{"compound": "Ti3Co4", "space_group": "I4/mmm", "method": "EAM (force field)", "bulk modulus K [GPa]": 139}